Calculated properties

* bare Cu(111), reaction AcOH → OAc* + H* (by O-H scission; AcOH = acetic acid), 0.88 nm² cell, gas at 10 Pa: transition-state theory on rev-vdW-DF2//r²SCAN+rVV10 (remark: this method missed its lab check on sticking probabilities) Arrhenius activation energy of the reaction from the adsorbed state (250 °C) 0.54 eV, log10 of the rate constant of the reaction from the adsorbed state in s⁻¹ (250 °C) 7.9, log10 of the reverse rate constant in s⁻¹ (250 °C) 5.1, log10 of the reaction probability per collision (250 °C) -4.4